DFT results

* surface reaction Si3H8* → SiH3SiHSiH3* + H* on the (110) face of CsCl-type RuSi with mixed Ru–Si termination and 3.1 preadsorbed PF3 per nm², lateral cell area: 0.97 nm²: rev-vdW-DF2 (remark: this method missed its lab check on clean surfaces' barriers; an adsorbate has partly split; an adsorbed state may be short-lived) Ea,rev (from separately adsorbed products) 0.73 eV
* elementary step Al(CH3)3* → Al(CH3)2* + CH3* over the Al termination of Al3Ta(110) in the presence of preadsorbed iodine (5.7 atoms/nm²), lateral cell area: 1.4 nm²: optB88-vdW//rev-vdW-DF2 (remark: the same calculation in rev-vdW-DF2 missed its lab check on clean surfaces' barriers; an adsorbed state may be short-lived; the layer rearranges into a higher form than its reference, and a lower one may exist; only an estimate, as no saddle converged) Ea,rev (from separately adsorbed products) 0.61 eV
* the reaction MoOF4* → MoOF3* + F* on Mo(110) precovered with 10.7 O per nm², 1.12 nm² cell: rev-vdW-DF2 (remark: this method missed its lab check on clean surfaces' barriers; the layer rearranges into a higher form than its reference, and a lower one may exist; the layer has a lower arrangement that the search missed) Ea,rev (from separately adsorbed products) 1.17 eV
* scission of surface-bound RhCl(CO) into surface-bound RhCl and CO on Rh(211) predosed with O to 15.0 atoms/nm², lateral cell area: 1.07 nm²: r2SCAN+rVV10//rev-vdW-DF2 (remark: the same calculation in rev-vdW-DF2 missed its lab check on clean surfaces' barriers; the surface itself rearranges; the layer rearranges into a higher form than its reference, and a lower one may exist; an adsorbed state may be short-lived; the search may have missed a lower arrangement of the layer; the slab's lower magnetic state isn't used) Ea,rev (from separately adsorbed products) 2.09 eV
* elementary step Si3H8* → SiH3SiH2* + SiH3* on CoSi(100) (Co/Si termination) precovered with 2.6 acetylacetonate per nm², 1.56 nm² cell, acac: acetylacetonate: optB88-vdW//rev-vdW-DF2 (remark: the same calculation in rev-vdW-DF2 missed its lab check on clean surfaces' barriers) Ea,rev (from separately adsorbed products) 0.71 eV, apparent activation barrier, referenced to the gas-phase reactant -0.38 eV
* SiH4* dissociation into SiH3* + H* on the Ir(111) surface at an acac coverage of 1.9 nm⁻², 1.61 nm² cell, acac: acetylacetonate: RPBE//rev-vdW-DF2 (remark: a bond is so stretched that an adsorbate may be little more than its pieces; the path may rise further; only an estimate, as no saddle converged) Ea,rev (from separately adsorbed products) 2.05 eV
* elementary step H2* + F* ⟶ HF* + H* on F-precovered Ru(0001) at 11.8 F per nm², lateral cell area: 1.02 nm²: RPBE//rev-vdW-DF2 (remark: an adsorbed state may be short-lived) Ea,rev (from separately adsorbed products) 2.13 eV
* reaction Al(CH3)3* → Al(CH3)2* + CH3* on Al-terminated Al3Ti(110) whose surface already holds 3.6 CH3CH(CH3)O per nm², lateral cell area: 1.4 nm²: rev-vdW-DF2 (remark: this method missed its lab check on clean surfaces' barriers; the layer rearranges into a higher form than its reference, and a lower one may exist; an adsorbed state may be short-lived; the saddle has no imaginary mode on a rigid slab) Ea,rev (from separately adsorbed products) 1.09 eV
* the reaction Si2H6* + Cl* → SiH3SiH2* + HCl* on Ni/Si-terminated NiSi(111) precovered with 6.9 Cl per nm², 1.16 nm² cell: RPBE//rev-vdW-DF2 (remark: the surface itself rearranges) Ea,rev (from separately adsorbed products) 1.31 eV
* Si3H8* dissociation into SiH3SiH2SiH2* and H* on the Si-terminated (112) surface of tetragonal MoSi2 with 5.6 preadsorbed I atoms per nm², lateral cell area: 1.24 nm²: r2SCAN+rVV10//rev-vdW-DF2 (remark: the same calculation in rev-vdW-DF2 missed its lab check on clean surfaces' barriers; the surface itself rearranges; the layer rearranges into a higher form than its reference, and a lower one may exist; the barrier may be far too high, as the path may not begin at the reactant's lowest pose; the search may have missed a lower arrangement of the layer) Ea,rev (from separately adsorbed products) 1.25 eV
* Si3H8* → SiH3SiHSiH3* + H* on δ-Ni2Si(100) (b < a < c), Ni-terminated, 5.7 Cl nm⁻² precoverage, lateral cell area: 1.05 nm²: rev-vdW-DF2 (remark: this method missed its lab check on clean surfaces' barriers) Ea,rev (from separately adsorbed products) 0.72 eV, apparent activation barrier, referenced to the gas-phase reactant -1.27 eV, transition-state destabilization relative to the clean surface, both energies referenced to the gas (positive = less stable) 1.73 eV
* reaction SiF* → F* + Si* on Si-terminated tetragonal WSi2(112) precovered with 12.1 O per nm², lateral cell area: 1.24 nm²: RPBE//rev-vdW-DF2 (remark: the surface itself rearranges; the layer rearranges into a higher form than its reference, and a lower one may exist; may include a further rebuilding of the surface) Ea,rev (from separately adsorbed products) 0.98 eV, transition-state destabilization relative to the clean surface, both energies referenced to the gas (positive = less stable) 0.51 eV
* Al(CH3)3* → Al(CH3)2* + CH3* on PF3-precovered (3.2 nm⁻²) Al/Ni-terminated NiAl(110), lateral cell area: 0.94 nm²: optB88-vdW//rev-vdW-DF2 (remark: the same calculation in rev-vdW-DF2 missed its lab check on clean surfaces' barriers) Ea,rev (from separately adsorbed products) 0.49 eV, apparent activation barrier, referenced to the gas-phase reactant -0.42 eV, transition-state destabilization relative to the clean surface, both energies referenced to the gas (positive = less stable) 0.30 eV
* the reaction Ti(N(CH3)2)4* → Ti(N(CH3)2)3* + N(CH3)2* on Si-terminated C54-TiSi2(111) precovered with 8.8 Si per nm², 1.82 nm² cell: optB88-vdW//rev-vdW-DF2 (remark: the same calculation in rev-vdW-DF2 missed its lab check on clean surfaces' barriers; the surface itself rearranges; the barrier may be far too high, as the path may not begin at the reactant's lowest pose; the search may have missed a lower arrangement of the layer) Ea,rev (from separately adsorbed products) 0.93 eV
* reaction Si3H8* → SiH3SiH2* + SiH3* on Si-terminated PtSi(011) (axes b < a < c) precovered with 4.4 PF3 per nm², lateral cell area: 1.58 nm²: optB88-vdW//rev-vdW-DF2 (remark: the same calculation in rev-vdW-DF2 missed its lab check on clean surfaces' barriers; the surface itself rearranges; the layer rearranges into a higher form than its reference, and a lower one may exist; an adsorbed state may be short-lived; the layer rearranges into a lower form than its reference; the layer has a lower arrangement that the search missed; the search may have missed a lower arrangement of the layer; only an estimate, as no saddle converged) Ea,rev (from separately adsorbed products) 0.90 eV
* SiHCl3* → SiHCl2* + Cl* on NbSi2(10-12), Si-terminated, 3.9 N(CH3)2 nm⁻² precoverage, lateral cell area: 1.53 nm²: RPBE//rev-vdW-DF2 (remark: the surface itself rearranges; the layer rearranges into a higher form than its reference, and a lower one may exist; the barrier may be too low, as DFT didn't follow the whole path) Ea,rev (from separately adsorbed products) 0.71 eV
* reaction AlH(CH3)2* → AlH(CH3)* + CH3* on Al-terminated RuAl(100) precovered with 1.9 dmbd per nm², 1.61 nm² cell, dmbd: 2,3-dimethylbutadiene: rev-vdW-DF2 (remark: this method missed its lab check on clean surfaces' barriers; the program warned about an electronic state) Ea,rev (from separately adsorbed products) 0.81 eV
* Rh(C2H4)2* → Rh(C2H4)* + C2H4* on Al(CH3)-precovered (4.0 nm⁻²) Al/Rh-terminated RhAl(110), lateral cell area: 1.01 nm²: r2SCAN+rVV10//rev-vdW-DF2 (remark: the same calculation in rev-vdW-DF2 missed its lab check on clean surfaces' barriers; the layer rearranges into a lower form than its reference) Ea,rev (from separately adsorbed products) 2.05 eV
* reaction SiH2Cl2* → SiHCl2* + H* on Si-terminated CoSi2(111) precovered with 2.7 Me-amd per nm², 1.49 nm² cell, Me-amd: N,N'-dimethylacetamidinate: rev-vdW-DF2 (remark: this method missed its lab check on clean surfaces' barriers; the layer rearranges into a lower form than its reference; the layer has a lower arrangement that the search missed) Ea,rev (from separately adsorbed products) 0.80 eV
* the reaction HI* → H* + I* on Si-terminated TaSi2(10-12) precovered with 7.9 Si per nm², 1.53 nm² cell: RPBE//rev-vdW-DF2 (remark: the surface itself rearranges) Ea,rev (from separately adsorbed products) 1.16 eV
* Si2H6* → 2 SiH3* on Si-terminated Mo3Si(110) with 3.7 N(CH3)2/nm² preadsorbed, lateral cell area: 1.35 nm²: r2SCAN+rVV10//rev-vdW-DF2 (remark: the same calculation in rev-vdW-DF2 missed its lab check on clean surfaces' barriers; the layer rearranges into a higher form than its reference, and a lower one may exist; the search may have missed a lower arrangement of the layer) Ea,rev (from separately adsorbed products) 0.14 eV, apparent activation barrier, referenced to the gas-phase reactant -1.43 eV
* reaction NH* → H* + N* on Al/Co-terminated CoAl(110) precovered with 6.6 Al(CH3) per nm², lateral cell area: 0.91 nm²: RPBE//rev-vdW-DF2 (remark: the barrier may be too high, as the path starts above the reactants' lowest state; the layer rearranges into a higher form than its reference, and a lower one may exist) Ea,rev (from separately adsorbed products) 1.65 eV, transition-state destabilization relative to the clean surface, both energies referenced to the gas (positive = less stable) 1.40 eV
* reaction IrCl* → Ir* + Cl* on Al/Ir-terminated IrAl(110) precovered with 6.8 Al(CH3) per nm², lateral cell area: 1.02 nm²: r2SCAN+rVV10//rev-vdW-DF2 (remark: the same calculation in rev-vdW-DF2 missed its lab check on clean surfaces' barriers; the layer rearranges into a higher form than its reference, and a lower one may exist; an adsorbed state may be short-lived; only an estimate, as no saddle converged) Ea,rev (from separately adsorbed products) 0.22 eV